| Crystal | System | Functional | Remark | Result |
|---|---|---|---|---|
| InGaZnO₄ (amorphous, low density, 5.53 g/cm³) | In atom (bonded to 6 O at 2.08 to 2.36 Å), pristine structure from quench run 8 | r²SCAN with semicore states | such values missed their lab check, which had only other elements; a learned potential made the glass | quadrupole coupling C_Q of ¹¹⁵In -165 MHz |
| amorphous In-Ga-Zn-O (In:Ga:Zn = 1:1:2) | In atom (bonded to 6 O at 2.11 to 2.37 Å), pristine structure from quench run 4 | LAK on r²SCAN geometries | such values missed their lab check, which had only other elements; a learned potential made the glass; the sign means little, as η is near 1 | quadrupole coupling C_Q of ¹¹⁵In -155 MHz |
| amorphous indium zinc oxide with an atomic In:Zn ratio of 1:1 | In atom (bonded to 6 O; 2.88 Å from the defect) at interstitial H (charge +1; as a hydroxyl; nearest metals Zn at 2.3 Å, Zn at 2.5 Å, In at 2.6 Å, Zn at 2.9 Å and In at 2.9 Å) | r2SCAN meta-GGA | such values missed their lab check, which had only other elements; a learned potential made the glass | quadrupole coupling C_Q of ¹¹⁵In -199 MHz; field-gradient asymmetry η 0.68 |
| amorphous indium zinc oxide with an atomic In:Zn ratio of 1:2 | In atom (bonded to 5 O at 2.09 to 2.23 Å), pristine structure from quench run 2 | r2SCAN meta-GGA | such values missed their lab check, which had only other elements; a learned potential made the glass | quadrupole coupling C_Q of ¹¹⁵In 194 MHz; field-gradient asymmetry η 0.63 |
| amorphous In2O3 | In atom (bonded to 6 O at 2.08 to 2.57 Å), defect-free, quenched sample 4 | HSE06 on r²SCAN geometries | such values missed their lab check, which had only other elements; a learned potential made the glass | quadrupole coupling C_Q of ¹¹⁵In -218 MHz |
| amorphous In-Ga-Zn oxide (In:Ga:Zn = 4:1:1) | In atom (bonded to 6 O at 2.07 to 2.49 Å), defect-free, quenched sample 4 | r²SCAN with semicore states | such values missed their lab check, which had only other elements; a learned potential made the glass | quadrupole coupling C_Q of ¹¹⁵In 228 MHz |
| amorphous In-Ga-Zn oxide (In:Ga:Zn = 10:1:1) | In atom (bonded to 6 O at 2.10 to 2.29 Å), defect-free, quenched sample 4 | LAK on r²SCAN geometries | such values missed their lab check, which had only other elements; a learned potential made the glass | quadrupole coupling C_Q of ¹¹⁵In -140 MHz |
| amorphous In-Ga-Zn-O (In:Ga:Zn = 5:1:3) | In atom (bonded to 5 O at 2.09 to 2.18 Å), pristine structure from quench run 1 | HSE06 on r²SCAN geometries | such values missed their lab check, which had only other elements; a learned potential made the glass | quadrupole coupling C_Q of ¹¹⁵In 303 MHz |
| amorphous In-Ga-Zn-O (In:Ga:Zn = 3:2:1) | In atom (bonded to 5 O; 2.84 Å from the defect) at an O vacancy (charge +2; the missing O was bonded to 2 In, 1 Ga and 1 Zn; nearest metals Zn at 2.5 Å, In at 2.8 Å, Ga at 2.8 Å, In at 3.3 Å and In at 3.5 Å) | r2SCAN meta-GGA | such values missed their lab check, which had only other elements; a learned potential made the glass; includes a lasting rearrangement of the glass | quadrupole coupling C_Q of ¹¹⁵In -397 MHz; field-gradient asymmetry η 0.09 |
| amorphous In-Ga-Zn oxide (In:Ga:Zn = 2:1:1) | In atom (bonded to 5 O; 4.00 Å from the defect) at interstitial H (charge -1; as a hydroxyl; nearest metals In at 2.5 Å, Zn at 2.5 Å, In at 2.6 Å, In at 2.6 Å and Zn at 2.7 Å) | LAK on r²SCAN geometries | such values missed their lab check, which had only other elements; a learned potential made the glass; metals trap two of the electrons, and in HSE06 such forms are almost never as stable as charge +1 | quadrupole coupling C_Q of ¹¹⁵In 189 MHz |
| amorphous In-Zn oxide (In:Zn = 5:1) | In atom (with a share of the trapped electrons; neighbours O at 2.11, 2.16, 2.25, 2.34 and 2.62 Å; nearest metal In at 2.98 Å; 2.4 Å from the defect) at an O vacancy (charge 0; the missing O was bonded to 4 In; nearest metals In at 2.0 Å, In at 2.1 Å, In at 2.3 Å, In at 2.4 Å and In at 3.5 Å) | HSE06 on r²SCAN geometries | such values missed their lab check, which had only other elements; a learned potential made the glass; it may ionize in a larger cell | quadrupole coupling C_Q of ¹¹⁵In 311 MHz; field-gradient asymmetry η 0.38 |
| amorphous In-Ga-Zn-O (In:Ga:Zn = 3:1:2) | In atom (bonded to 5 O; 3.28 Å from the defect) at interstitial H (charge -1; as H on metal; nearest metals Zn at 1.6 Å, Zn at 1.7 Å, Ga at 3.1 Å, In at 3.3 Å and In at 3.3 Å) | LAK on r²SCAN geometries | such values missed their lab check, which had only other elements; a learned potential made the glass; usually not the lowest form at this charge | quadrupole coupling C_Q of ¹¹⁵In -415 MHz |
| amorphous indium gallium oxide with an atomic In:Ga ratio of 3:1 | In atom (bonded to 6 O; 3.92 Å from the defect) at interstitial H (charge +1; as a hydroxyl; nearest metals In at 2.6 Å, In at 2.7 Å, In at 2.8 Å, Ga at 2.9 Å and In at 3.5 Å) | r2SCAN meta-GGA | such values missed their lab check, which had only other elements; a learned potential made the glass; the sign means little, as η is near 1 | quadrupole coupling C_Q of ¹¹⁵In 166 MHz; field-gradient asymmetry η 0.90 |
| amorphous In-Ga-Zn-O (In:Ga:Zn = 1:1:4) | In atom (bonded to 5 O; 2.80 Å from the defect) at interstitial H (charge -1; as a hydroxyl; nearest metals Zn at 2.5 Å, Zn at 2.6 Å, In at 2.7 Å, In at 2.8 Å and Zn at 2.9 Å) | r2SCAN meta-GGA | such values missed their lab check, which had only other elements; a learned potential made the glass; it may ionize in a larger cell; metals trap two of the electrons, and in HSE06 such forms are almost never as stable as charge +1; the sign means little, as η is near 1 | quadrupole coupling C_Q of ¹¹⁵In -130 MHz; field-gradient asymmetry η 0.95 |
| amorphous indium zinc oxide with an atomic In:Zn ratio of 2:1 | In atom (bonded to 6 O at 2.09 to 2.39 Å), pristine structure from quench run 1 | HSE06 on r²SCAN geometries | such values missed their lab check, which had only other elements; a learned potential made the glass | quadrupole coupling C_Q of ¹¹⁵In 274 MHz |
| amorphous In-Ga-Zn-O (In:Ga:Zn = 2:1:2) | In atom (neighbours O at 2.10, 2.12, 2.20, 2.21, 2.24 and 2.35 Å; nearest metal In at 3.14 Å; 2.74 Å from the defect) at interstitial H (charge +1; as a hydroxyl; nearest metals In at 2.5 Å, Ga at 2.7 Å, In at 2.7 Å, In at 2.9 Å and Ga at 2.9 Å) | r2SCAN meta-GGA | such values missed their lab check, which had only other elements; a learned potential made the glass | quadrupole coupling C_Q of ¹¹⁵In 177 MHz; field-gradient asymmetry η 0.31 |